First-principles data

MgTi₄AlN₂ [#187] was studied in r²SCAN, where its CIELAB lightness equals 75, its a* equals -1, its CIELAB b* (+ yellow, − blue) equals 1 and its chroma C* equals 1.
Within r²SCAN, Zr6CoZn2 [P-62m] is found to have a CIELAB lightness of 80, an a* of 1, a CIELAB b* (+ yellow, − blue) of 2 and a chroma C* of 2.